Q: What does r²SCAN+rVV10 give for a free-standing (101) film of 8 cation layers cut from polar orthorhombic (Pca21) ZrO2 (polar axis c, with 3 HCl taken up on each face per 37 Å² cell) (remark: not checked against measurements; it may have no barrier to the lower form; only metastable)?
A: The out-of-plane distance between metal-ion layers 7 and 8, numbered from the positively poled face is 1.922 Å.

Task: estimate the r²SCAN+rVV10//rev-vdW-DF2 result for an adlayer of PF₃ on the Al-terminated (100) surface of NiAl (A = 1.0 nm²) (remark: not checked against measurements).
Answer: adsorption energy per adsorbate averaged over the adlayer, 1.0 per square nanometre, negative if bound -2.56 eV, adsorption energy per adsorbate averaged over the adlayer, 2.0 per square nanometre, negative if bound -2.52 eV and adsorption energy per adsorbate averaged over the adlayer, 3.0 per square nanometre, negative if bound -2.46 eV